Calculated properties

Task: estimate the r2SCAN meta-GGA result for hafnium germanate (HfGeO₄) in Cmmm.
Answer: calculated density 7.96 g/cc, energy relative to competing phases 119 meV atom⁻¹ and cohesive energy of the solid 6.31 eV per atom

Task: estimate the r2SCAN+rVV10 result for the (010) face of Zn₅(NO₃)₂(OH)₈·2H₂O in C2/m.
Answer: ionization potential 6.13 eV

Task: estimate the r2SCAN+rVV10 result for SnMgRb₂Te₄ in I-42m.
Answer: modulus of elasticity in shear 13 GPa and E 31 GPa

Task: estimate the r2SCAN meta-GGA result for Co₂FeMn₂ in I4/mmm.
Answer: calculated density 7.82 g/cc, energy relative to competing phases 19 meV atom⁻¹, cohesive energy of the solid 4.31 eV per atom and D(EF) 0.18 per eV per atom

Task: estimate the r2SCAN meta-GGA result for Mg₂Si₂As₃P in C2.
Answer: magnetic moment per atom 0.00 μB per atom

Q: What does r2SCAN meta-GGA give for SnPd₂Li in Fm-3m?
A: The hyperbolic bandwidth is 0.00 eV, the C*ab is 24, the CIELAB lightness is 79, the a* is 8, the yellowness (b*) is 22 and the minimum plasma frequency over polarization directions is 7.62 eV.

Q: What does r2SCAN meta-GGA give for monoclinic strontium orthosilicate?
A: The calculated density is 4.54 g/cc, the energy relative to competing phases is -59 meV atom⁻¹ and the cohesive energy of the solid is 6.10 eV per atom.
In the lab, Sr2SiO4 (orthorhombic, Pnma) shows a density of 4.5 g/cm³ (298 K).

Task: estimate the r2SCAN meta-GGA result for the (2-1-12) face of BeCr₂Si₃ in P3₁12.
Answer: surface formation energy 1.96 J/m2

Task: estimate the DD-RSH-CAM with spin-orbit coupling result for Zr₃SeS₅ in P31m.
Answer: calculated VBM–CBM gap 1.65 eV

Q: What does r2SCANh give for PtBa in Fm-3m?
A: The calculated min. direct gap is 0.82 eV, the calculated Eg^SOC is 0.70 eV, the calculated density is 8.42 g/cc and the energy relative to competing phases is 133 meV atom⁻¹.

Q: What does r2SCAN+rVV10 give for In₅Tl₆Cs₇ in R3c?
A: The calculated density is 5.25 g/cc, the energy relative to competing phases is 51 meV atom⁻¹ and the cohesive energy of the solid is 2.04 eV per atom.

Task: estimate the vdW-DF-cx result for KGaTe2 in C2/c.
Answer: atomic volume 35.1 Å³ per atom